Simulation summary

Compound; Space group; System; Method; Remark; Result
the reaction SiHI3* → SiHI2* + I* on Si-terminated TaSi2(10-12); -; -; harmonic transition-state theory on RPBE//rev-vdW-DF2; the surface itself rearranges; log10 of the reverse rate constant in s⁻¹ at 300 °C, per site at unit coverages 1.6
Si vacancy in the terminating Si layer of B20 RhSi(110); -; unreconstructed, termination with the lowest surface energy; r²SCAN + transition-state theory with r²SCAN vibrations; "this method missed its lab check on pure metals' adatoms; a lower path may exist"; "log10 of the defect diffusivity perpendicular to [001] in cm²/s at 300 °C -20.0; log₁₀ δD (surface mass transport, cm³/s, 100 °C, across [001], stoichiometric) -47.3; log₁₀ δD (surface mass transport, cm³/s, 300 °C, across [001], stoichiometric) -34.4; log₁₀ δD (surface mass transport, cm³/s, 400 °C, across [001], stoichiometric) -30.8"
unfunctionalized Cu2O(111); -; ordered monolayer of the thiol C4H10S (R-SH → RS* + H*, R = butyl, H* on a surface anion), grafting density 3.23 molecules/nm², 1 per simulation cell; rev-vdW-DF2; "this kind of calculation missed its lab check; a non-stoichiometric surface may be more stable; includes a rearrangement of the surface"; monolayer thickness (top atom of the uncoated surface to top atom of the molecules, excluding H) 4.7 Å
β-Si3N4(0001) with 6.0 NH2 and 6.0 NH per nm²; -; reaction N-H* + HfI4 → N-HfI3* + HI (first ligand exchange), 1.50 nm² cell; HSE06-D3(BJ)//r²SCAN+rVV10; not checked against measurements; "overall reaction energy, from separated reactants to separated products -0.70 eV; E(separated products, best site found) − E(separated reactants) -1.54 eV; reaction energy from separated reactants to adsorbed products, before desorption -1.53 eV; product desorption energy 0.83 eV"
amorphous multicomponent oxide with In, Ga and Zn cations in a mole ratio of 1:2:1; -; "H atom (neighbours Zn at 1.94 Å (which has 4 O); nearest O at 2.18 and 2.59 Å) with the most spin in its sphere at interstitial H (charge 0; as H on metal; nearest metals Zn at 1.9 Å, Ga at 2.7 Å, Ga at 3.0 Å, Ga at 3.2 Å and Zn at 3.4 Å)"; r2SCAN; "a learned potential made the glass; the structure isn't a minimum in HSE06; this form is never the stable one in HSE06"; "¹H isotropic hyperfine coupling constant 1162 MHz; principal value of A(¹H) with the smallest magnitude 1160 MHz; principal ¹H hyperfine coupling constant of intermediate magnitude 1163 MHz; A_max(¹H) (hyperfine principal value of largest magnitude) 1164 MHz"
a-InGaZnO4 (low density, 5.24 g/cc); -; Ga atom (bonded to 4 O at 1.81 to 1.88 Å), pristine structure from quench run 2; HSE06 on r²SCAN geometries; "such values missed their lab check; a learned potential made the glass"; quadrupole interaction constant C_Q of the ⁷¹Ga nucleus 13.9 MHz
amorphous HfO2 capacitor with TiN(001) electrodes; -; "added O atom (bonded to 1 Ti at 1.89 Å and 2 Hf at 2.00 to 2.05 Å; 1.7 Å into the amorphous HfO2 from the electrode's outer plane) at interstitial O (1.7 Å into the amorphous HfO2 from the electrode's outer plane) in a stack"; r²SCAN ΔSCF; "atoms' shifts narrowly missed their lab check; one small model of the interface; the stack has a lower, rebuilt form; includes a wider rearrangement of the stack; atoms move off their sites; the oxide's binding energies are probably too high"; binding energy of the oxygen 1s core level from the Fermi energy, calibrated using one experimental line 530.47 eV
an isolated pair of neutral Ca and Zr atoms; -; lowest electronic state found; scalar-relativistic r²SCAN; -; "relative energy E_rel of the second-lowest vs. the lowest electronic configuration found at 1.3 Å 0.84 eV; relative energy E_rel of the second-lowest vs. the lowest electronic configuration found at 1.4 Å 0.80 eV; relative energy E_rel of the second-lowest vs. the lowest electronic configuration found at 1.5 Å 0.60 eV; relative energy E_rel of the second-lowest vs. the lowest electronic configuration found at 1.6 Å 0.44 eV; relative energy E_rel of the second-lowest vs. the lowest electronic configuration found at 1.8 Å 0.16 eV; relative energy E_rel of the second-lowest vs. the lowest electronic configuration found at 2 Å 0.25 eV"
AlN (amorphous); -; one H2O molecule, guest in the most stable position of one cell, its centre 1.83 Å from the nearest atom of the empty glass, nearest guest–host pair H–N at 1.36 Å; rev-vdW-DF2 on r²SCAN+rVV10 geometries; "not checked against measurements; a learned potential made the glass; bonds of the glass change; for the intact gas, which may also react with the glass"; binding energy of the dissolved species in the host (free gas as zero, negative if bound) 3.01 eV
A-lanthanum oxide; -; cobalt at the lanthanum position, most stable configuration of each charge state; HSE06; "the supercell may bias an open shell's anisotropy; not checked against measurements"; "formation energy shift per percent of tensile biaxial (001) strain, q = -1, at E_F = E_V 98 meV/%; lowest slope of formation energy vs. tensile strain among defect orientations, uniaxial stress along [100], charge -1, Fermi level at the valence band maximum 14 meV/%; strain coefficient of the formation energy (tension positive) for uniaxial loading along [100] with free lateral relaxation, most positive over orientations, charge -1, Fermi level at E_V 18 meV/%"
the gas-phase dissociation Hf(NMe2)2(OH) → Hf(NMe2)2 + OH; -; -; PBE0-D3(BJ)//ωB97X-D3(BJ); not checked against measurements; bond cleavage energy at 0 K 5.44 eV
gas-phase dissociative electron attachment e⁻ + WF6(NHMe2) → WF5(NHMe2) + F⁻; -; -; PBE0-D3(BJ)//ωB97X-D3(BJ); not checked against measurements; thermochemical reaction threshold ΔE(0 K) 0.63 eV
shorted MIM structure with rhodium-terminated RhAl(001) plates and a (001)-oriented P4mm PbTiO3 insulator; -; 16 cation planes thick, ending in TiO2 below and PbO above, CsCl-type RhAl strained to fit the film, abrupt single-domain model, polarized away from the top interface; r²SCAN+rVV10; "not checked against measurements; the electrode is strained by up to 7.8%"; relative change in out-of-plane lattice spacing from bulk to film center at the same in-plane lattice -2.2 %
polar orthorhombic (Pca21) HfO2 with Mg on 3.12% of the cation sites and compensating vacancies on 1.56% of the O sites; -; (111) film with ε_xx = ε_yy = -3% in the film plane, one Hf31MgO63 SQS supercell, homogeneous reversal, former spacer layers carrying the polarization afterwards and former polar layers acting as spacers; r²SCAN+rVV10; not checked against measurements; "ferroelectric switching barrier 50.2 meV per formula unit; energy offset of the reversed-polarization state from the starting state, without dopant migration 30.9 meV per formula unit; P_s = ΔP/2 along the c axis 56.1 μC cm⁻²; spontaneous polarization in the film thickness direction 33.9 μC cm⁻²"
adsorbed CH3NC(CH3)(O)NCH2 on Co(0001); -; -; rev-vdW-DF2; -; "Bader charge on the adsorbate (net) -1.30 e; ΔΦ (after minus before adsorption) at one adsorbate per 0.85 nm² -1.03 eV; wavenumber of the stiffest harmonic adsorbate mode 3042 cm^-1"
In single atom on pristine 1T-phase HfS2 monolayer, free-standing; -; in its adsorbed configuration; r²SCAN+rVV10; -; "net atomic charge of In from Bader analysis 0.75 e; d_min(In–S) 2.87 Å"
layered hexagonal AlN alloyed with Cr (16.7% of the cation sublattice), flat layers imposed; -; stress-free, Al40Cr8N48 SQS supercell, one configuration; PBEsol; "not checked against measurements; an electronic state is unsure"; "unit-cell edge length a 3.330 Å; unit-cell parameter c 4.120 Å"
clean Cu(111); -; "reaction SiH3(NiPr2) → C6H16NSi* + H* (by C-H scission; SiH3(NiPr2) = (diisopropylamino)silane), surface cell area 0.88 nm²"; r²SCAN+rVV10; not checked against measurements; energy change of reaction from isolated reactants to adsorbed products -0.37 eV
the first intermediate in the aqueous oxidation of the Si-Si bond of SiH2F-SiH3 (a cluster model of silicon) by HO2⁻; -; "3 further explicit waters, etchant at 1 mol/L, multistep oxidation; at this point: adduct"; ωB97M-V/SMD//B3LYP-D4; -; "Wiberg bond index (WBI) for the Si-Si bond to the departing group 0.96; net atomic charge of the silicon centre from intrinsic atomic orbitals 0.91 e; IAO-derived partial atomic charge on the Si being displaced 0.33 e; Wiberg bond order of the new Si–O bond 0.31"
clean (110)-oriented NiAl surface; -; C atom (bonded to 2 H, C and S) of intact adsorbed EtSH, coverage = 1.08/nm2; PBEsol ΔSCF on r²SCAN+rVV10 geometries; its lab check passed, but had no case like this; binding energy E_b of the carbon 1s level with respect to the Fermi energy after calibration to one experimental line 285.34 eV
Pt2Al3; #164; interstitial aluminum; r2SCAN; not checked against measurements; "pressure derivative of the migration enthalpy, ∂H_m/∂p, for jumps within the basal plane 3.6 Å^3; harmonic TST attempt frequency (Vineyard) for basal-plane hops 1.4 THz; unstable-mode frequency (magnitude) at the saddle point for a jump in the ab plane 3.4 THz"
neutral Cl atom interacting with a neutral Os atom in vacuum; -; lowest-energy electronic solution found, vs. two non-interacting atoms; scalar-relativistic LDA; not checked against measurements; "interaction energy ΔE_int at 0.3 Å 7504.3 eV; interaction energy ΔE_int at 0.35 Å 5021.4 eV; interaction energy ΔE_int at 0.4 Å 3470.3 eV; interaction energy ΔE_int at 0.45 Å 2443.6 eV; interaction energy ΔE_int at 0.5 Å 1755.4 eV; interaction energy ΔE_int at 0.6 Å 967.7 eV"
gas-phase dissociative electron attachment e⁻ + SiMe4 → SiMe3 + CH3⁻; -; -; PBE0-D3(BJ)//ωB97X-D3(BJ); not checked against measurements; thermochemical reaction threshold ΔE(0 K) 3.86 eV
the aqueous cleavage of the Si-O bond of Si(OH)3-OGa(OH)2(H2O) (a cluster model of a silicate of Ga) by HF with H3O⁺; -; 3 further explicit waters, etchant at 1 mol/L, its parts already together, associative path; PBE0-D3(BJ)/SMD//B3LYP-D4; "this method missed its lab check; in ωB97M-V/SMD it lies below a neighboring minimum, so is no barrier from that side; includes the metal's uptake of water; the metal may hold too few waters; forms with a further bridge, which can be much lower, were left out"; fourth transition-state free energy with respect to infinitely separated reactants (hydrogen transfer, 25 °C) -2.6 kJ mol⁻¹